Simulation summary

La/Nb co-substituted Pca2₁ HfO2 (La on 12.5% of cation sites, Nb on 12.5% of cation sites), relaxed lattice parameters and positions (zero stress), one Hf24La4Nb4O64 SQS, no configurational averaging
functional: DFT-PBEsol
one third of the trace of the static dielectric tensor at fixed strain: 30.7
long-axis (a) static dielectric constant, strain-clamped: 24.0
static dielectric constant along b at fixed strain: 31.1
static dielectric constant along the polar c axis at fixed strain: 37.0

a-InGaZnO (In:Ga:Zn = 1:3:6), O atom (bonded to 2 Ga and 1 Zn; 3.22 Å from the defect) at interstitial H (charge +1; as a hydroxyl; nearest metals Ga at 2.4 Å, In at 2.6 Å, In at 2.6 Å, Zn at 2.7 Å and Zn at 2.9 Å)
functional: DFT-r2SCAN
remark: not checked against measurements; a learned potential made the glass; without the cell's charged background, about 0.2 eV higher per unit of positive charge; with the core hole its sign may differ
ΔE_B(O 1s, initial state) with respect to the pristine-film O average: -0.02 eV
ΔE_B(O 1s, initial state) with respect to the same site in the defect-free cell: 0.21 eV